DFT results

The reaction Al-O + CH3OH → Al-OCH3 + H-O of one molecule with one Al-O bond in amorphous phase of LaAlO3 (attack on Al with 4 O ligands, at one bond of length 1.72 Å selected for a low TS, leaving O attached to 1 Al and 2 La at 103° and 143° relative to the bond) was studied in r2SCAN+rVV10 (remark: a learned potential made the glass; the attacked bond doesn't fully break), where its calculated Γ-point band gap of the product supercell equals 4.15 eV.

Within PBE0-D3(BJ) on r2SCAN+rVV10 geometries, the reaction P-O + CH3OH → P-OCH3 + H-O of one molecule with one P-O bond in phosphosilicate glass with one P to eight Si (modelled as Si32P4O74) (at one 1.56 Å bond picked as typical, with the attacked P bonded to 4 O, and the leaving O to 1 P and 1 Si at an angle of 124° to the bond) (remark: the glass is a bond-switching model; the highest of 2 saddles; the H passes by way of another atom; a higher saddle may lie on the way) is found to have a calculated Eg (Γ point, TS) of 7.28 eV.

The reaction Si-O + CH3OH → Si-OCH3 + H-O of one molecule with one Si-O bond in amorphous phase of Zn2SiO4 (single site picked for low TS energy, d(Si–O) = 1.58 Å, attacked Si coordination 4 O, leaving O coordination 1 Si + 1 Zn, ∠Si–O–Zn = 136°) was studied in r2SCAN+rVV10 (remark: a learned potential made the glass; the attacked bond doesn't fully break; a higher saddle may lie on the way), where its calculated Eg (Γ point, TS) equals 2.71 eV.

The reaction La-O + HCl → La-Cl + H-O of one molecule with one La-O bond in amorphous phase of La2Si2O7 (for one 2.46 Å bond chosen as representative, with 6 O around the La under attack and 1 Si plus 2 La around the leaving O, at 120° and 132° to the bond) was studied in r2SCAN+rVV10 (remark: a learned potential made the glass; the molecule falls apart with no barrier), where its calculated Γ-point band gap of the product supercell equals 4.56 eV.

The reaction W-O + H2O → W-OH + H-O of one molecule with one W-O bond in amorphous phase of WO3 (representative scissile bond of 1.94 Å, attacked W center 6-fold coordinated by O, departing O 2-fold by W with a bond angle of 121°) was studied in PBE0-D3(BJ) on r2SCAN+rVV10 geometries (remark: a learned potential made the glass; its cells are open ones, with large voids), where its calculated supercell bandgap at the Γ point prior to insertion of the molecule equals 4.34 eV, its calculated zone-centre energy gap of the cell before the neighbouring molecule reacts equals 4.33 eV and its calculated Γ-point band gap of the product supercell equals 4.51 eV.